[LAK] VPt2S5Se (P3m1): density of states within about 0.2 eV of the Fermi energy = 0.179 states/eV per atom, near-E_F spin polarization = 77.79 %, maximum local spin moment = 1.370 μB
[DFT-r2SCAN] Sr-Ca-Cu-Ga compound SrCaCuGa (Amm2, orthorhombic), fixed SrCaPdGa cell: density of states within about 0.2 eV of the Fermi energy = 0.787 states/eV per atom, average Fermi velocity = 4.125 10⁵ m/s, intraband plasma frequency ω_p (isotropic average) = 4.275 eV, ⟨ρλ⟩ (orientational average) = 14.79 10⁻¹⁶ Ω m²
[DFT-HSE06] hafnium tungsten gallium carbide (HfWGaC) (P-3m1, trigonal): density of states within about 0.2 eV of the Fermi energy = 0.285 states/eV per atom
[TPSS] MoPdNi2Ge2 (P4mm): density of states within about 0.2 eV of the Fermi energy = 0.840 states/eV per atom